Simulation summary

Sr2ScIr4Ge3 in P-4m2, #115 | r2SCAN | interband imaginary permittivity ε″ at 0.5 eV: 42 | interband imaginary permittivity ε″ at 0.75 eV: 28 | interband imaginary permittivity ε″ at 1 eV: 18 | interband imaginary permittivity ε″ at 1.25 eV: 21 | interband imaginary permittivity ε″ at 1.5 eV: 19 | interband imaginary permittivity ε″ at 2 eV: 14
Mn2CuSnGe in Pmma | r2SCAN (remark: metallic, and in good metals electrons carry most of the heat) | Pugh ratio (K/G): 1.63 | P-wave velocity VP: 4.51 km/s | S-wave velocity VS: 2.62 km/s | Debye velocity: 2.91 km/s | Debye temperature: 343 K | minimum lattice contribution to the thermal conductivity: 0.85 W/m·K